First-principles data

formula & symmetry & case & functional & remark & electron effective mass m* [m0] \\
\hline
MgGeO$_3$ & P2$_1$/m & - & optB88-vdW & - & 0.37 \\
ZrTi$_2$Pt$_2$NiGe$_3$ & P1 & ordered, space group P1, 56% unlike pairs & PBEsol & doubtful & 1.29 \\
TiZnCu$_2$S$_2$Se$_2$ & P1 & - & r2SCAN & - & 0.79 \\
Al$_2$TeSe$_2$ & P1 & - & AM05 & doubtful & 0.40 \\